First-principles data

r2SCAN with HSE06 band edges predicts that Sc vacancy in ScAl3N4 (space group Cm) (in the growth that favours it most) (remark: further charges may be stable) has a defect formation energy of the +3 charge state for E_F at the valence band edge of 1.52 eV, a defect formation energy of the +2 charge state for E_F at the valence band edge of 2.85 eV, a defect formation energy of the +1 charge state for E_F at the valence band edge of 4.60 eV, a defect formation energy of the 0 charge state for E_F at the valence band edge of 5.94 eV, a defect formation energy of the -1 charge state for E_F at the valence band edge of 8.17 eV and a defect formation energy of the -2 charge state for E_F at the valence band edge of 10.85 eV.

r2SCAN+rVV10 gives the (201) surface plane of Ca3MgTe4 (space group Cmmm, orthorhombic) (terminated by Te over Ca3MgTe2, from the bulk band edges) an IP of 4.73 eV.

hybrid DFT (HSE06) predicts that the (10-1) surface plane of Ba2GeSe4 (space group P2_1/m, monoclinic) (terminated by Ba over Se, from the bulk band edges) has an IP of 4.57 eV.

hybrid DFT (HSE06) predicts that Cl replacing O in Ba2OSe (space group Pmn2_1, orthorhombic) has a charge-state transition level (0/1+) referenced to the VBM of 2.88 eV and a donor ionization energy (0/1+) of 0.02 eV.

DFT (r2SCAN) gives the (100) surface of EuPt4In (space group F-43m) (ending in half a plane of In over 2 Pt) a surface energy γ of 1.43 J m⁻².

DFT (r2SCAN) predicts that a randomly substituted solid solution of Ca0.75Ba0.25Zn2Si2 (space group I4/mmm, tetragonal) has a mixing energy per atom (ΔE_mix) of 9.1 meV/atom, a solid-solution interaction parameter W of 0.241 eV per shared site, a density of 4.50 g/cm³ and a (V − V_Vegard)/V_Vegard of 0.2 %.

r2SCAN with HSE06 band edges gives a Ga antisite on the Si site in SrGa2Si2O8 (space group C2/c, monoclinic) (site 8f at 0.14 0.42 0.9, in the growth that favours it most) (remark: From another starting structure this defect rearranged the whole cell, so a lower form exists, its energies are upper limits, and its levels may be wrong) a defect formation energy of the +2 charge state for E_F at the valence band edge of 0.55 eV, a defect formation energy of the 0 charge state for E_F at the valence band edge of 2.11 eV and a defect formation energy of the -1 charge state for E_F at the valence band edge of 4.08 eV.

DFT (r2SCAN) predicts that the (100) surface of Sr6Y2Al4O15 (space group C2) (ending in O over O and SrYO, from the bulk band edges) has an IP of 6.12 eV.

DFT (r2SCAN) gives the (001) surface plane of Ca3Cu2O4Cl2 (space group I4/mmm, tetragonal) (terminated by Cl over Ca, from the bulk band edges) an IP of 5.74 eV.

hybrid DFT (HSE06) gives a pair made of N replacing O and the H interstitial in zircon-type hafnium orthosilicate a metastable charge-state transition level (4+/5+) referenced to the VBM of 0.46 eV, a metastable charge-state transition level (4+/5+) under the CBM of 6.78 eV, a metastable charge-state transition level (3+/4+) referenced to the VBM of 0.88 eV, a metastable charge-state transition level (3+/4+) under the CBM of 6.36 eV, a metastable charge-state transition level (2+/3+) referenced to the VBM of 0.16 eV and a metastable charge-state transition level (2+/3+) under the CBM of 7.08 eV.

hybrid DFT (HSE06) gives the H interstitial in BaZnO2 (barium zincate) (space group P3_121, trigonal) a charge-state transition level (1-/1+) referenced to the VBM of 2.86 eV and a charge-state transition level (1-/1+) under the CBM of 1.08 eV.

r2SCAN with HSE06 band edges gives Cr replacing Cu in wurtzite-stannite Cu2HgSiSe4 a number of unpaired electrons (q = +1) of 4 and a number of unpaired electrons (q = 0) of 5.

hybrid DFT (HSE06) predicts that the (100) surface of Sr2Bi2O5 (space group Pnma) (ending in O over Bi, from the bulk band edges) has a conduction band minimum below the vacuum level of 2.37 eV.

hybrid DFT (HSE06) predicts that the (010) surface plane of ordered Ga0.2Al0.8P (space group Imm2, orthorhombic) (terminated by GaP over AlP, from the bulk band edges) has a conduction band minimum below the vacuum level of 3.89 eV.

r2SCAN+rVV10 with HSE06 band edges predicts that interstitial Si in chalcopyrite ZnSiSb2 has a number of unpaired electrons (q = +2) of 0.00, a number of unpaired electrons (q = +1) of 1, a number of unpaired electrons (q = 0) of 0.00, a number of unpaired electrons (q = -1) of 1 and a number of unpaired electrons (q = -2) of 0.00.

r2SCAN with HSE06 band edges predicts that F on O's site in Sr2Sb2O2Se3 (space group C2/m) (remark: By its imaginary polar vibration the perfect crystal would distort at 0 K, and these numbers are for the undistorted form) has a charge-state transition level (0/1+) referenced to the VBM of 0.81 eV, a donor ionization energy (0/1+) of 0.35 eV, an acceptor ionization energy (1-/0) of 0.93 eV and a charge-state transition level (1-/0) under the CBM of 0.23 eV.

r2SCAN with HSE06 band edges gives Mn replacing Li in Li3NbO4 (lithium orthoniobate) (space group P2/c, monoclinic) (site 2f at 0.5 0.87 0.25) (remark: further charges may be stable) a luminescence band width at 300 K for capture of an electron by the defect with charge +3 of 0.74 eV.

r2SCAN with HSE06 band edges predicts that a Sc vacancy in YScO2(O2) (space group Cm, monoclinic) (remark: further charges may be stable) has a charge-state transition level (3-/2-) referenced to the VBM of 2.21 eV and a charge-state transition level (3-/2-) under the CBM of 3.24 eV.

DFT (r2SCAN) gives a self-trapped electron polaron in BaAu2P4 (space group Fddd, orthorhombic) (remark: no self-trapped carrier was found) a stabilisation energy of the self-trapped state of 0.00 eV.

hybrid DFT (HSE06) predicts that Si on Al's site next to Si on Al's site in wurtzite AlN (space group P63mc) has a μ_spin(q = +2) of 0 Bohr magnetons and a μ_spin(q = 0) of 0 Bohr magnetons.

r2SCAN+rVV10 with HSE06 band edges predicts that Ga vacancy in Ga4Sb3As (space group I-42m) (in the growth that favours it most) (remark: further charges may be stable) has a defect formation energy of the +1 charge state for E_F at the valence band edge of 2.24 eV, a defect formation energy of the -1 charge state for E_F at the valence band edge of 2.29 eV, a defect formation energy of the -2 charge state for E_F at the valence band edge of 2.68 eV and a defect formation energy of the -3 charge state for E_F at the valence band edge of 3.36 eV.

r2SCAN with HSE06 band edges gives Tl replacing Pb in PbTiO3 (PTO) (space group C2/c, monoclinic) (in the growth that favours it most) a defect formation energy of the +1 charge state for E_F at the valence band edge of -0.02 eV and a defect formation energy of the -1 charge state for E_F at the valence band edge of 1.96 eV.

r2SCAN+rVV10 predicts that the (001) surface plane of Sc2Te3 (scandium(III) telluride) (space group Immm, orthorhombic) (terminated by a half-occupied layer of Te over Sc) has a surface energy γ of 0.61 J m⁻².

DFT (r2SCAN) gives a randomly substituted solid solution of Nb3Te0.5Au0.5 (space group Pm-3n, cubic) a cell volume per atom of 18.1 Å3/atom.

r2SCAN with HSE06 band edges gives Ni replacing Zn in ordered ZnSe0.75S0.25 (space group R3m, rhombohedral) (site 3a at 0 0 0.25) a charge-state transition level (0/1+) referenced to the VBM of 0.23 eV, a donor ionization energy (0/1+) of 2.25 eV, an acceptor ionization energy (1-/0) of 1.85 eV and a charge-state transition level (1-/0) under the CBM of 0.62 eV.

DFT (r2SCAN) gives a pair made of C replacing N and O replacing N in BN (boron nitride) (space group F-43m, cubic) a minimum energy found with respect to the nearest pair for charge 0 and defect–defect distance 3.61 Å of 0.27 eV.

DFT (r2SCAN) predicts that the (111) surface plane of Mg6Si2N (space group Fm-3m, cubic) (terminated by Mg3Si over N) has a directionally averaged tensile surface stress of 1.1 N/m.

DFT (r2SCAN) gives the (001) surface of Ba2Cu2FeF12 (space group P-1) (ending in half a plane of F over half a plane of F and Cu) a surface energy γ of 0.68 J m⁻².

DFT (r2SCAN) gives Rh3P2 (space group P-4m2, tetragonal) a nearest-neighbour Rh–P distance of 2.31 angstrom.

r2SCAN+rVV10 gives the (001) surface plane of GeAsTe3 (space group P2_1/m, monoclinic) (terminated by 2 Te over 2 Ge and, on the other side, terminated by As over Te) a γ_avg of 0.33 J m⁻² and an isotropic part of the mean tensile surface stress of 0.3 N/m.

DFT (r2SCAN) predicts that the (114) surface plane of YPd5Ga2 (space group I4/mmm, tetragonal) (terminated by 2 Pd over YPdGa2) has a work function Φ of 4.42 eV.

PBE0 predicts that a pair made of N replacing O and Ta replacing Hf in monoclinic hafnia (remark: N_O–Ta_Hf(+6) has rearranged away from the named sites; N_O–Ta_Hf(+6) may not be converged; N_O(+5) may not be converged) has a pairing energy (energy released on pairing) for N_O••••• + Ta_Hf• → (N_O–Ta_Hf)•••••• of -1.28 eV.